{"formula": "moskvinite-(Y) (KNa₂O₁₅Si₆Y)", "xc": "r2SCAN", "mean atoms-in-molecules (AIM) charge on K [e]": 0.90, "mean atoms-in-molecules (AIM) charge on Na [e]": 0.89, "mean atoms-in-molecules (AIM) charge on Y [e]": 2.34, "mean atoms-in-molecules (AIM) charge on Si [e]": 3.33, "mean atoms-in-molecules (AIM) charge on O [e]": -1.67}
{"formula": "Ca₂P₃PdZn₂", "sg": "P6₃/mmc", "xc": "r2SCAN", "mean atoms-in-molecules (AIM) charge on Ca [e]": 1.45, "mean atoms-in-molecules (AIM) charge on Pd [e]": -0.57, "mean atoms-in-molecules (AIM) charge on Zn [e]": 0.63, "mean atoms-in-molecules (AIM) charge on P [e]": -1.20}
{"formula": "Pt4AgB", "sg": "C2/c", "xc": "r2SCAN", "CIE 1976 lightness": 81, "CIELAB a*": 1, "CIELAB yellow-blue coordinate b*": 6, "chroma C*": 6}
{"formula": "Cl₆Cr₂Cs", "sg": "P3̄1m", "xc": "r²SCAN+U+rVV10", "m_h (∥ ab) [m_0]": 16, "m_h* (∥ c) [m_0]": 11}